compound & space group & theory & average Bader charge of Zn [e] & average Bader charge of In [e] & average Bader charge of Ga [e] \\
\hline
Zn₃In₃Ga₈ & Immm, #71 & DFT (r2SCAN) & -0.01 & 0.29 & -0.11 \\